Calculated properties

compound	symmetry	method	result
LaAu11Zn	C2/m	DFT (r2SCAN)	volume-specific absorption cross-section σ_abs/V of a small sphere in H₂O (400–700 nm) 24 μm²/μm³; volume-specific absorption cross-section σ_abs/V of a small sphere in H₂O (700–1350 nm) 3.6 μm²/μm³
B₂CoFe	Pmc2₁, No. 26	DFT (r2SCAN)	worst-axis resistivity scaling figure of merit ρ0 × λ 80.8 ×10⁻¹⁶ Ω m²
In₅Te₈Zn	C2, No. 5	r²SCAN+rVV10	elastic stiffness constant C46 -0.3 GPa
CsCm2Ti2NbO10	Cm	r²SCAN shifted to the HSE06 gap	direct absorption edge (α = 1 μm⁻¹) 4.29 eV; theoretical absorption onset energy minus bandgap 1.16 eV; direct absorption edge (α = 10 μm⁻¹) 4.95 eV; α_direct at λ = 589 nm 0.00 per μm; ideal solar cell efficiency for a 0.5 μm thick absorber with direct absorption only 0.6 %
CaMg₂Sr₄	R3̄m, No. 166	DFT (r2SCAN)	Bader partial charge averaged over Sr sites 0.87 e; Bader partial charge averaged over Ca sites 1.05 e; Bader partial charge averaged over Mg sites -2.26 e
Pd₅Pt₆Sc	Immm, No. 71	DFT (r2SCAN)	intraband plasma frequency 4.08 eV; root-mean-square Fermi velocity 2.85 ×10⁵ m/s; ρ0λ product 10.0 ×10⁻¹⁶ Ω m²; minimum unscreened plasma frequency 3.81 eV; max. plasma freq. 4.38 eV; electrical resistivity times electron mean free path (ρ·λ) for transport along the best axis 8.80 ×10⁻¹⁶ Ω m²
LiPa₂Rb₂Se₆	C2/m, No. 12	r²SCAN+rVV10 shifted to the HSE06 gap	long-wavelength index of refraction 2.48; ion-clamped dielectric constant 6.16; index of refraction at 589 nm 2.36; zero-frequency electronic birefringence Δn(0) 0.669; birefringence at a wavelength of 589 nm 0.458; direct absorption edge (α = 1 μm⁻¹) 1.07 eV
FePtSbO6	P-31c	hybrid DFT (HSE06)	maximum absolute local magnetic moment on Fe (atomic-sphere integration) 4.12 μ_B
Y2MgMnC	P4/mmm	DFT (r2SCAN)	mean interband ε″ (800–2500 nm) 30
AuCo₈Hf₃	P3m1, No. 156	DFT (r2SCAN)	Hf 5d PDOS per atom integrated over occupied states 3.2; Hf 5d-band center vs. EF (occupied states) -2.83 eV; Co 3d PDOS per atom integrated over occupied states 7.8; Co 3d-band center vs. EF (occupied states) -2.64 eV; Au 5d PDOS per atom integrated over occupied states 9.5; Au 5d-band center vs. EF (occupied states) -5.45 eV
Pt₃RhTe₈	R3̄m, No. 166	r²SCAN+rVV10	Fermi-level DOS including spin-orbit effects 0.26 per eV per atom
Cl₆InPbY	P3̄1c, No. 163	r²SCAN+rVV10	Pb 6s PDOS per atom integrated over occupied states 2.0; lead 6s band centre (filled states only, valence band top at zero) -6.53 eV; Pb 6p PDOS per atom integrated over occupied states 1.2; Y 4d PDOS per atom integrated over occupied states 1.6; In 5s PDOS per atom integrated over occupied states 2.0; indium 5s band centre (filled states only, valence band top at zero) -1.70 eV